DFT results

## NaCu₂ZrCl₈ in P-1, triclinic
r2SCAN+rVV10 shifted to the HSE06 gap results
calculated absorption onset relative to the band gap: 0.08 eV
direct absorption edge (α = 10 μm⁻¹): 1.08 eV
linear absorption coefficient (direct transitions, 589 nm): 0.38 per μm
maximum theoretical PV efficiency for a 0.5-micrometer-thick absorber (direct absorption only): 20.5 %

## Ni8RhS8 in Fm-3m
r2SCAN meta-GGA results
intraband plasma frequency: 2.60 eV
r.m.s. Fermi speed: 2.27 ×10⁵ m/s
resistivity–mean free path product (ρλ): 18.1 ×10⁻¹⁶ Ω m²
transport spin polarization: 29 %

## Sr₃LaCo₂Ta₂O₁₂ in Pm, monoclinic
HSE06 hybrid DFT results
largest sphere-integrated Co moment magnitude: 3.05 μB
largest sphere-integrated O moment magnitude: 0.22 μB

## (NH4)2Ni(H2P2O7)2·2H2O in P-1
r2SCAN+U+rVV10 results
enthalpy of formation: -1.5 eV/atom

## Ca₂CoF₆ in P2₁/c, monoclinic
r2SCAN+U results
enthalpy of formation: -3.5 eV/atom

## Sc₅Ru₄Rh in P4/mmm, tetragonal
r2SCAN meta-GGA results
ε′(633 nm): 3.6
imaginary dielectric function ε2(633 nm): 8.7

## CaMgAu₅ in I-4m2, tetragonal
r2SCAN meta-GGA results
unsigned quadrupole coupling constant (QCC) of Mg: 5.77 MHz
highest NQR transition frequency for Mg: 1.73 MHz

## C₂₈H₂₀N₆ in P-1, triclinic
r2SCAN+rVV10 results
electron DOS effective mass: 7.9 m_e
Nc at 300 K: 5.5e+20 cm^-3
energy distance from the lowest conduction band to the next: 1.00 eV
effective mass of a hole (m*h): 4.1 m_e
mdh*: 4.5 m_e
effective density of states for holes at T = 300 K: 2.4e+20 cm^-3